With harmonic transition-state theory on RPBE//rev-vdW-DF2, we obtain for the reaction Ru(dmpd)2* → Ru(CH3C(CH)CHC(CH2)CH3)(dmpd)* + H* on Ru(10-15) precovered with 1.2 dmpd per nm² (1.69 nm² cell, dmpd: 2,4-dimethylpentadienyl) (remark: an adsorbed state may be short-lived; may be too fast, as any rise to the separated fragments isn't counted; the reactant is unbound in this method, so this means little) a decadic logarithm of the forward rate coefficient in s⁻¹ at 200 °C of 10.9, a decadic logarithm of the forward rate coefficient in s⁻¹ at 300 °C of 11.3 and a decadic logarithm of the forward rate coefficient in s⁻¹ at 400 °C of 11.6.
Calculations on the ligand-dissociation step Ir(cyclo[CCH2CH2CHCHCH2CH2CH])* ⟶ Ir* + cyclo[CCH2CH2CHCHCH2CH2CH]* at the Ir(100) surface with harmonic transition-state theory on optB88-vdW//rev-vdW-DF2 (remark: the same calculation in rev-vdW-DF2 missed its lab check on barriers; a much lower path may exist; an earlier saddle may be higher; further bonds break past the saddle) yield a decadic logarithm of the forward rate coefficient in s⁻¹ at 200 °C of 1.0, a decadic logarithm of the forward rate coefficient in s⁻¹ at 300 °C of 3.1, a decadic logarithm of the forward rate coefficient in s⁻¹ at 400 °C of 4.6 and a log10 of the reverse rate coefficient in s⁻¹ per surface site at 300 °C, for unit coverages of the reacting species of 6.6.
With harmonic transition-state theory on rev-vdW-DF2, we obtain for scission of surface-bound CH2CH into surface-bound CH2 and CH on the Hf/N termination of HfN(100) (remark: this method missed its lab check on barriers) a decadic logarithm of the forward rate coefficient in s⁻¹ at 200 °C of -8.0, a decadic logarithm of the forward rate coefficient in s⁻¹ at 300 °C of -4.3, a decadic logarithm of the forward rate coefficient in s⁻¹ at 400 °C of -1.7 and a log10 of the reverse rate coefficient in s⁻¹ per surface site at 300 °C, for unit coverages of the reacting species of 5.6.
With harmonic transition-state theory on optB88-vdW//rev-vdW-DF2, we obtain for the surface reaction CHCHCHC* + O* ⟶ CCHCHC* + OH* on the Rh(100) slab (remark: the same calculation in rev-vdW-DF2 missed its lab check on barriers) a log10 of the forward rate constant in s⁻¹ at 200 °C, per site at unit coverages of 4.5, a log10 of the forward rate constant in s⁻¹ at 300 °C, per site at unit coverages of 6.0, a log10 of the forward rate constant in s⁻¹ at 400 °C, per site at unit coverages of 7.0 and a log10 of the reverse rate coefficient in s⁻¹ per surface site at 300 °C, for unit coverages of the reacting species of 2.7.
Calculations on the RuCl4* → RuCl3* + Cl* step on Al-terminated RuAl(100) at a CH3CH(CH2)CH3 precoverage of 2.8 nm⁻² (1.07 nm² cell) with harmonic transition-state theory on optB88-vdW//rev-vdW-DF2 (remark: the same calculation in rev-vdW-DF2 missed its lab check on clean surfaces' barriers; the layer rearranges into a higher form than its reference, and a lower one may exist; may be too fast, as any rise to the separated fragments isn't counted) yield a decadic logarithm of the forward rate coefficient in s⁻¹ at 200 °C of 6.8, a decadic logarithm of the forward rate coefficient in s⁻¹ at 300 °C of 7.9 and a decadic logarithm of the forward rate coefficient in s⁻¹ at 400 °C of 8.7.
Calculations on the reaction AlH(N(CH3)3)* → AlH* + N(CH3)3* on Al/Cu-terminated η2-CuAl(001) (axes b < c < a) with harmonic transition-state theory on rev-vdW-DF2 (remark: this method missed its lab check on barriers) yield a decadic logarithm of the forward rate coefficient in s⁻¹ at 200 °C of 6.4, a decadic logarithm of the forward rate coefficient in s⁻¹ at 300 °C of 7.6, a decadic logarithm of the forward rate coefficient in s⁻¹ at 400 °C of 8.5 and a log10 of the reverse rate coefficient in s⁻¹ per surface site at 300 °C, for unit coverages of the reacting species of 6.4.
With harmonic transition-state theory on rev-vdW-DF2, we obtain for the reaction Mo(CH2CHCH2)Cp(CO)2* → Mo(CH2CHCH2)(CO)2* + (Cp)* on Mo(110) precovered with 11.4 O per nm² (1.75 nm² cell) (remark: this method missed its lab check on clean surfaces' barriers; the layer rearranges into a higher form than its reference, and a lower one may exist; the layer has a lower arrangement that the search missed; a lower path may have been missed; only an estimate, as no saddle converged; may be too fast, as any rise to the separated fragments isn't counted; DFT didn't follow the whole path) a decadic logarithm of the forward rate coefficient in s⁻¹ at 200 °C of -18.4, a decadic logarithm of the forward rate coefficient in s⁻¹ at 300 °C of -12.4 and a decadic logarithm of the forward rate coefficient in s⁻¹ at 400 °C of -8.1.
Calculations on SiHCl3* → SiHCl2* + Cl* on Co/Si-terminated CoSi(100) with 1.9 EtCp/nm² preadsorbed (1.56 nm² cell) with harmonic transition-state theory on RPBE//rev-vdW-DF2 (remark: it may split as it lands; DFT didn't follow the whole path; the reactant is unbound in this method, so this means little) yield a decadic logarithm of the forward rate coefficient in s⁻¹ at 200 °C of 8.4, a decadic logarithm of the forward rate coefficient in s⁻¹ at 300 °C of 9.1 and a decadic logarithm of the forward rate coefficient in s⁻¹ at 400 °C of 9.6.
Calculations on the decomposition of Al(CH3)3* to Al(CH3)2* + CH3* on CH2CHCH2-covered Al/Ir-terminated IrAl(110) at 2.9 CH2CHCH2/nm² (1.02 nm² cell) with harmonic transition-state theory on rev-vdW-DF2 (remark: this method missed its lab check on clean surfaces' barriers; a bond is so stretched that an adsorbate may be little more than its pieces; an adsorbed state may be short-lived; it may split as it lands; no saddle, as the path falls straight to the products) yield a decadic logarithm of the forward rate coefficient in s⁻¹ at 200 °C of 11.6, a decadic logarithm of the forward rate coefficient in s⁻¹ at 300 °C of 11.8 and a decadic logarithm of the forward rate coefficient in s⁻¹ at 400 °C of 11.9.
With harmonic transition-state theory on RPBE//rev-vdW-DF2, we obtain for the reaction NH2* + O* → NH* + OH* on Al-terminated NiAl(100) a log10 of the forward rate constant in s⁻¹ at 200 °C, per site at unit coverages of -0.5, a log10 of the forward rate constant in s⁻¹ at 300 °C, per site at unit coverages of 1.9, a log10 of the forward rate constant in s⁻¹ at 400 °C, per site at unit coverages of 3.5 and a log10 of the reverse rate coefficient in s⁻¹ per surface site at 300 °C, for unit coverages of the reacting species of 8.5.
With harmonic transition-state theory on r²SCAN+rVV10//rev-vdW-DF2, we obtain for the reaction CH3CH(CH3)NH* → CH3CH(CH3)N* + H* on Al/Cu-terminated θ-CuAl2(101) (remark: the same calculation in rev-vdW-DF2 missed its lab check on barriers) a decadic logarithm of the forward rate coefficient in s⁻¹ at 200 °C of -1.8, a decadic logarithm of the forward rate coefficient in s⁻¹ at 300 °C of 0.8, a decadic logarithm of the forward rate coefficient in s⁻¹ at 400 °C of 2.7 and a log10 of the reverse rate coefficient in s⁻¹ per surface site at 300 °C, for unit coverages of the reacting species of 0.0.
With harmonic transition-state theory on rev-vdW-DF2, we obtain for the reaction SiH3CH3* → CH3* + SiH3* on Ni-terminated δ-Ni2Si(100) (axes b < a < c) precovered with 2.9 CH2CHCH2 per nm² (1.05 nm² cell) (remark: this method missed its lab check on clean surfaces' barriers; the layer rearranges into a higher form than its reference, and a lower one may exist; the barrier may be too high, as the path starts above the reactants' lowest state; an earlier saddle may be higher) a decadic logarithm of the forward rate coefficient in s⁻¹ at 200 °C of -1.0, a decadic logarithm of the forward rate coefficient in s⁻¹ at 300 °C of 1.4, a decadic logarithm of the forward rate coefficient in s⁻¹ at 400 °C of 3.0 and a log10 of the reverse rate coefficient in s⁻¹ per surface site at 300 °C, for unit coverages of the reacting species of 5.0.